bare Ru(0001) surface versus a methylated amorphous SiO2 surface used to model SiOCH, with 2.8 Si-CH3 and 1.4 OH per nm², initial uptake of bis(ethylcyclopentadienyl)ruthenium after the inhibitor iodoethane (100 Pa; a full layer wherever it stays), p_precursor = 10 Pa
functional: transition-state theory on r2SCAN+rVV10 (no better than guessing on published processes)
remark: this method missed its lab check on sticking probabilities; first steps on ideal surfaces, not a film's selectivity; one patch of a glass that a learned potential made; the limits are for a further step that takes 1 s or no time; the slab may have a lower form; this approach missed its lab check on selectivity; uptake on Ru(0001) is rough; uptake on SiOCH may be too high
lower limit of log10 of the uptake rate on Ru(0001) over that on SiOCH (150 °C): 12.1
upper limit of log10 of the uptake rate on Ru(0001) over that on SiOCH (150 °C): 16.0